Simulation summary

compound, system, functional, remark, maximum cross-section σ_max of the 1st of 2 O K-edge absorption peaks [Mb], O K-edge XAS peak cross-section (peak 2 of 2) [Mb]
low-density amorphous structure of InGaZnO4 at 5.24 grams per cubic centimetre, "mean spectrum of 8 random O atoms, defect-free, quenched sample 8, 1 eV broadening, energy scale calibrated to ZnO's measured peak", LAK with a full core hole on r²SCAN geometries, not checked against measurements; a learned potential made the glass, 0.92, 0.79